Calculated properties

bare Ag(111), ordered monolayer of the thiol C11H25NS (R-SH → RS* + ½ H2, R = 11-aminoundecyl), 5.56 molecules per nm², 2 per cell | optB88-vdW on rev-vdW-DF2 geometries (remark: this kind of calculation missed its lab check; without the metal adatoms that real thiolates bind; such changes were mostly too negative; noisy by about 0.05 eV) | work function difference (coated minus uncoated) -1.23 eV
a regular Ge-Ge bond near the interface of nitrided GeO2 on Ge(001), 1.1 Å into the Ge from interface 2, at a site bonded to 3 Ge + 1 N, Fermi level at the VBM of Ge | hybrid DFT (HSE06) (remark: one site in one model; its rebonding leaves an atom further out short of a bond; not checked against measurements) | E_f(+1) vs. as-built neutral site 1.27 eV
C-type Y2O3, Y vacancy (VY), on the Y site with 6 O neighbours at a mean 2.28 Å, net spin 0 μB at charge -1 and 1 μB at charge -2, in a metastable form at charge -2 | HISS (remark: one charge is never the lowest (negative U); a lower electronic state was found; one vibration describes it poorly; the host also self-traps holes; from an extrapolated curve; such barriers missed their lab check, and real ones can be far lower) | Marcus barrier for valence-band hole capture by the -2 charge state 0.20 eV
Al3Ru2 (I4/mmm, #139), Ir diffusion by exchange with a vacancy, on Ru's site, paired with a vacancy of Ru | DFT (r2SCAN) | m_Ir, lowest-energy state 0 μB | ΔV_rel (ground state) -1.4 Å³ | nearest iridium-aluminum separation in the lowest-energy state 2.50 Å | nearest iridium-ruthenium separation in the lowest-energy state 3.00 Å
the reaction Al(CH3)2Cl2* → Al(CH3)Cl2* + CH3* on Al-terminated NiAl(100) | optB88-vdW//rev-vdW-DF2 (remark: this method puts whole depositions too far uphill) | reaction energy for separately adsorbed reactants and products -0.99 eV
clean (111) surface of aluminum, Cl atom (in Cl4Ta; bonded to Ta; one of 2 alike) of the adsorbed product of the step TaCl5 → TaCl4* + Cl*, coverage 0.91 per nm² | PBEsol ΔSCF on r²SCAN+rVV10 geometries (remark: its lab check passed, but had no case like this; the product may have lower forms) | binding energy of the Cl 2p3/2 photoemission line (zero at the Fermi level, calibrated using one measured line) 198.52 eV
H2* + F* → HF* + H* on the mixed aluminum–ruthenium-terminated (110) surface of RuAl | optB88-vdW//rev-vdW-DF2 (remark: not checked against measurements) | reaction energy for separately adsorbed reactants and products 0.80 eV
oxygen vacancy in amorphous Ga–Zn–O (Ga:Zn = 1:1), mean over 13 sites with 2 Ga + 1 Zn around the O site | hybrid DFT (HSE06) (remark: a learned potential made the glass; not checked against measurements; the RPA puts such levels lower in energy) | (2+/0) defect level below the bottom of the conduction band 0.34 eV